DFT results

amorphous InGaZnO4 (cooled at 270 K/ps), O atom (bonded to 1 In, 2 Ga and 1 Zn; 3.43 Å from the defect) at an O vacancy holding two H (charge 0; as two H on metals; the missing O was bonded to 3 Zn; nearest metals Zn at 1.6 Å, Zn at 2.1 Å, Zn at 2.3 Å, Zn at 3.1 Å and In at 3.7 Å) by LAK on r2SCAN geometries (remark: such values missed their lab check; a learned potential made the glass) -> NQCC C_Q for ¹⁷O -4.06 MHz